First-principles data

[one-shot HSE06 on r2SCAN+rVV10 orbitals and geometries] Pca2_1 HfO2 (010) slab in vacuum (6 cation layers), polar axis c, 2×1 cell, bare, doped with 1 Al for Hf and 1 interstitial H per 53 Å² cell, dopants in the second cation layer at the face with the higher vacuum level before doping (remark: not checked against measurements): energy of solution of aluminum from corundum and H2O, forming monoclinic HfO2 = -0.452 eV per Al
[r2SCAN+rVV10] free-standing ZrO2 slab (parent phase: monoclinic P21/c, orientation: (111), cation layers: 6), bare film, 1 Zr replaced by Al with 1 H at interstitial sites per 49 Å², dopants in the first cation layer (remark: not checked against measurements; includes a lasting rearrangement of the host): energy of solution of aluminum from corundum and H2O, forming monoclinic ZrO2 = 0.038 eV per Al, doping-induced change in the vacuum level difference (dopant-side surface minus opposite surface) = -0.40 eV